PBEsol gives Co on the Zn site (6-fold site) in ordered inverse spinel TiZn2O4 (1-in-8 replacement) a calculated electronic gap between occupied and empty levels of 0.255 eV.

PBEsol+D3(BJ) predicts that Cd substituting for Ga (site 1 of 2) in In3Ga2AlN6 (R3) (1 in 4) has a calculated electronic gap between occupied and empty levels of 0.000 eV.

rVV10 predicts that Ga7InTe4S4 (P3m1) has a calculated electronic gap between occupied and empty levels of 0.000 eV.

HSE06 predicts that Ca on the Cr site in C40 CrSi2 (P6222) (1-in-9 replacement) (remark: doubtful: the moment doesn't fit the electron count, so bands are partly filled on this k-mesh) has a calculated electronic gap between occupied and empty levels of 0.000 eV, a net μ_spin per cell of 1.75 Bohr magnetons and a largest single-site spin moment (m_max) of 0.928 Bohr magnetons.

B3LYP gives ordered Sn0.125Ge0.75Si0.125 (Amm2) a calculated electronic gap between occupied and empty levels of 0.185 eV.

r2SCAN predicts that BiInO4 (Cmmm) (remark: doubtful: the k-points may have missed a band edge, or a crossing of bands) has a calculated electronic gap between occupied and empty levels of 0.149 eV.

rev-vdW-DF2+U gives a neutral Se-on-Cr antisite defect (next to 3 S and 3 Se) in ordered CrS1.5Se0.5 (P3m1) (24 atoms/cell) (remark: doubtful: the moment doesn't fit the electron count, so bands are partly filled on this k-mesh) a calculated electronic gap between occupied and empty levels of 0.000 eV.

MGGAC predicts that Cl on the O site in IrSr4O6 (R-3c) (Cl doping level: 8.33%) (remark: doubtful: the cells may differ in a second way, such as a distortion that only some of them made, so their differences needn't come from the stated change) has a calculated electronic gap between occupied and empty levels of 0.433 eV.

HSE06 gives V substituting for Ge in HfGeO4 (I41/a) (1 in 4) a calculated electronic gap between occupied and empty levels of 2.939 eV, a net μ_spin per cell of 1 Bohr magnetons and a largest single-site spin moment (m_max) of 0.805 Bohr magnetons.

LDA predicts that a neutral Te-on-Sb antisite defect (site 2 of 4) in Sb6STe8 (Cm) (30 atoms/cell) has a calculated electronic gap between occupied and empty levels of 0.000 eV.

HSE06 predicts that an ultrathin sheet of CoTeI has a calculated electronic gap between occupied and empty levels of 0.000 eV.

r2SCAN+rVV10 predicts that Sn2TiS2Se4 (P-3m1) has a calculated electronic gap between occupied and empty levels of 0.140 eV.

LDA gives Pb on the In site in AlGaIn2Te4 (I-42m) (1-in-8 replacement) a calculated electronic gap between occupied and empty levels of 0.000 eV.

LDA gives N on the S site (site 3 of 3) in Zn3CdS3Te (Cm) (1-in-12 replacement) a calculated electronic gap between occupied and empty levels of 0.000 eV.

DSH gives a neutral native B interstitial in Al4Ga3BN8 (Cm) (48 atoms/cell) a calculated electronic gap between occupied and empty levels of 1.976 eV, a net μ_spin per cell of 1 Bohr magnetons and a largest single-site spin moment (m_max) of 0.191 Bohr magnetons.

HSE06 gives Ir substituting for Ta (3-fold site) in Ba5Ta4O15 (P-3m1) (1 in 4) a calculated electronic gap between occupied and empty levels of 1.198 eV and a net μ_spin per cell of 2 Bohr magnetons.

vdW-DF3-opt1 predicts that ordered CoGe0.375Si0.625 (R3) has a calculated electronic gap between occupied and empty levels of 0.000 eV.

HSE06 predicts that In on the Al site in AlCoMn2 (F-43m) (1-in-8 replacement) (remark: doubtful: the moment doesn't fit the electron count, so bands are partly filled on this k-mesh) has a calculated electronic gap between occupied and empty levels of 0.000 eV, a net μ_spin per cell of 64.75 Bohr magnetons and a largest single-site spin moment (m_max) of 3.757 Bohr magnetons.

HSE06 predicts that La2CoAlO6 (R-3) has a calculated electronic gap between occupied and empty levels of 3.945 eV.

r2SCAN+D3(BJ) predicts that Ge on the Sn site (next to 5 Se and 1 Te) in ordered SnSe1.5Te0.5 (Pm) (1-in-8 replacement) has a calculated electronic gap between occupied and empty levels of 0.018 eV.

EV93 predicts that N on the Te site in rock-salt SnTe (1-in-16 replacement) has a calculated electronic gap between occupied and empty levels of 0.000 eV.

N12 predicts that a neutral P vacancy in Ga2PBi (I-42d) (32 atoms/cell) has a calculated electronic gap between occupied and empty levels of 0.000 eV.

r2SCAN gives a neutral O vacancy (next to 1 Co, 1 Fe and 2 Ni) in CoFeNiO4 (Imma) (28-atom cell) a calculated electronic gap between occupied and empty levels of 0.000 eV.

HSE06 predicts that As on the C site (site 2 of 2) in 4H-SiC (P63mc) (As doping level: 25%) has a calculated electronic gap between occupied and empty levels of 0.000 eV.